compound & theory & remark & forward barrier from the local minimum just before the transition state [eV] & reverse barrier from the local minimum just after the transition state [eV] \\
\hline
the reaction CCHCHCHC(C)O* → CCHCHCC(C)O* + H* on Ir(211) & non-spin-polarized r2SCAN+rVV10//rev-vdW-DF2 in VASP & the same calculation in rev-vdW-DF2 missed its lab check; these minima needn't be the lowest & 0.550 & 0.826 \\